- amorphous-phase Ru$_{60}$Si$_{15}$O$_{25}$, melt-quenched: GGA-PBEsol (remark: its elements have begun to separate, so it may depend on the cell's size; not fully relaxed; a learned potential made the glass) typical distance from Si to the nearest Si 2.96 Å, typical distance from Si to the nearest O 1.65 Å, typical distance from Si to the nearest Ru 2.43 Å, typical distance from O to the nearest O 2.56 Å, typical distance from O to the nearest Ru 2.20 Å, typical distance from Ru to the nearest Ru 2.50 Å